Simulation summary

r2SCAN meta-GGA gives BAl6As6Sb [R3m] (on the lattice of BAl6P6Sb) a mean distance to the nearest neighbour of 2.325 Å and a mean distance from the As site to its first shell of neighbours of 2.343 Å.
HSE06 hybrid DFT gives orthorhombic lead(II) zirconate (+3% (001) biaxial strain, out-of-plane dimension fixed) a mean distance to the nearest neighbour of 2.143 Å, a shortest distance from Zr to its first shell of neighbours of 2.013 Å and a longest distance from Zr to its first shell of neighbours of 2.427 Å.
r2SCAN meta-GGA gives monoclinic nickel disilicide [C2/m] (keeping the PtSi2 lattice) a mean distance to the nearest neighbour of 2.444 Å and a mean distance from the Ni site to its 9 nearest neighbours of 2.563 Å.
DFT (PBEsol) predicts that W2Co2Ni3 [Cmmm] (spins 120° spiral) has a mean distance to the nearest neighbour of 2.414 Å.
r2SCAN meta-GGA gives tetragonal Au4 Ca1 In2 [I4/mmm] (keeping the CaAu4Ag2 lattice) a mean distance to the nearest neighbour of 2.805 Å and a mean distance from the In site to its 10 nearest neighbours of 2.869 Å.
r²SCAN+D3(BJ) predicts that triclinic Br4 Hg1 In1 [P-1] (keeping the HgGaBr4 lattice) has a mean distance to the nearest neighbour of 2.527 Å and a mean distance from the In site to its 4 nearest neighbours of 2.520 Å.
HSE06 hybrid DFT predicts that monoclinic Ag1 F6 Rb2 Tl1 [C2/m] (ε = +2% along [100], all other strain components zero) has a mean distance to the nearest neighbour of 2.339 Å, a shortest distance from F to its first shell of neighbours of 2.173 Å and a longest distance from F to its first shell of neighbours of 2.509 Å.
r2SCAN meta-GGA gives tetragonal P2 Pb1 Si1 [I-42d] (keeping the CdSiP2 lattice) a mean distance to the nearest neighbour of 2.294 Å and a mean distance from the Pb site to its 4 nearest neighbours of 2.706 Å.
HSE06+D3 predicts that monoclinic Al1 Cl6 Sb1 [C2/m] (+1% (010) biaxial strain, out-of-plane dimension fixed) has a mean distance to the nearest neighbour of 2.206 Å, a shortest distance from Sb to its first shell of neighbours of 2.316 Å and a longest distance from Sb to its first shell of neighbours of 2.316 Å.
r2SCAN meta-GGA gives trigonal Au1 Co1 Cu3 In1 [P3m1] (keeping the PdAuCu3In lattice) a mean distance to the nearest neighbour of 2.596 Å and a mean distance from the Co site to its 14 nearest neighbours of 2.829 Å.
r2SCAN meta-GGA gives monoclinic Al1 Ca1 Cl5 [C2/c] (keeping the CaTiCl5 lattice) a mean distance to the nearest neighbour of 2.396 Å and a mean distance from the Al site to its 6 nearest neighbours of 2.354 Å.
DFT (PBEsol) gives hexagonal Ge1 Mn1 Zr1 [P-62m] (120-degree spin ordering) a mean distance to the nearest neighbour of 2.588 Å.
r2SCAN meta-GGA predicts that monoclinic In2 Ni3 Te2 [C2/m] (+1.5% (100) biaxial strain, out-of-plane dimension fixed) has a mean distance to the nearest neighbour of 2.562 Å, a shortest distance from In to its first shell of neighbours of 2.684 Å and a longest distance from In to its first shell of neighbours of 2.714 Å.
r2SCAN meta-GGA predicts that Co6SiGe3 [Cm] (-3.6% uniaxial strain along [001], other dimensions held) has a mean distance to the nearest neighbour of 2.252 Å, a shortest distance from Si to its first shell of neighbours of 2.202 Å and a longest distance from Si to its first shell of neighbours of 2.462 Å.
r2SCAN meta-GGA gives orthorhombic Hf1 N1 V2 [Cmmm] (keeping the HfTi2N lattice) a mean distance to the nearest neighbour of 2.123 Å and a mean distance from the V site to its 2 nearest neighbours of 2.066 Å.
DFT (PBEsol) predicts that tetragonal Ca1 Mn1 Ru1 Si2 [I-4m2] (120° spin spiral) has a mean distance to the nearest neighbour of 2.512 Å.
HSE06 hybrid DFT gives tetragonal indium orthovanadate [I41/a] (under +1.5% shear between [100] and [001]) a mean distance to the nearest neighbour of 1.799 Å, a shortest distance from V to its first shell of neighbours of 1.714 Å and a longest distance from V to its first shell of neighbours of 1.721 Å.
r2SCAN meta-GGA predicts that rhombohedral tetraindium triselenide [R-3m] (keeping the Bi4Se3 lattice) has a mean distance to the nearest neighbour of 2.908 Å and a mean distance from the In site to its first shell of neighbours of 3.154 Å.
DFT (PBEsol) predicts that cubic Co1 F6 Ti1 [Fm-3m] (keeping the MnTiF6 lattice) has a mean distance to the nearest neighbour of 1.920 Å and a mean distance from the Co site to its 6 nearest neighbours of 2.051 Å.
r2SCAN meta-GGA gives HfNbF6 [Fm-3m] (+1% biaxial strain in the (111) plane, other dimensions held) a mean distance to the nearest neighbour of 2.035 Å, a shortest distance from F to its first shell of neighbours of 2.019 Å and a longest distance from F to its first shell of neighbours of 2.149 Å.
r2SCAN meta-GGA gives tetragonal La1 Mg4 Sr3 [P4/mmm] (keeping the Ba3Mg4La lattice) a mean distance to the nearest neighbour of 3.664 Å and a mean distance from the Sr site to its 14 nearest neighbours of 3.979 Å.
r2SCAN meta-GGA gives Hg4CdSe4Te [Imm2] (on the lattice of Hg4ZnSe4Te) a mean distance to the nearest neighbour of 2.657 Å and a mean distance from the Cd site to its 4 nearest neighbours of 2.702 Å.
r2SCAN meta-GGA gives triclinic Ca1 Ga2 P4 Sr2 [P1] (ε = +1.5% along [100], all other strain components zero) a mean distance to the nearest neighbour of 2.584 Å, a shortest distance from Ga to its first shell of neighbours of 2.374 Å and a longest distance from Ga to its first shell of neighbours of 2.458 Å.
r2SCAN meta-GGA gives rhombohedral Al5 As4 In2 Sb3 [R3m] (ε = +1.5% along [0001], all other strain components zero) a mean distance to the nearest neighbour of 2.558 Å, a shortest distance from Sb to its first shell of neighbours of 2.640 Å and a longest distance from Sb to its first shell of neighbours of 2.841 Å.